- reaction Ru(EtCp)2(g) + 37/2 O2(g) → Ru(s) + 14 CO2(g) + 9 H2O(g): rev-vdW-DF2 (remark: this method missed its lab check, putting depositions too far uphill) ΔE_rxn (electronic) -76.09 eV, reaction free energy ΔG(T = 200 °C, pi = 1 bar for each gas) -77.74 eV, reaction free energy ΔG(T = 300 °C, pi = 1 bar for each gas) -78.18 eV, reaction free energy ΔG(T = 400 °C, pi = 1 bar for each gas) -78.62 eV
- reaction MoH2(EtCp)2(g) + 9 CH3OH(g) → Mo(s) + 9 CO(g) + 14 CH4(g): optB88-vdW//rev-vdW-DF2 (remark: this method missed its lab check, putting depositions too far uphill) ΔE_rxn (electronic) -0.61 eV, reaction free energy ΔG(T = 200 °C, pi = 1 bar for each gas) -10.59 eV, reaction free energy ΔG(T = 300 °C, pi = 1 bar for each gas) -12.40 eV, reaction free energy ΔG(T = 400 °C, pi = 1 bar for each gas) -14.19 eV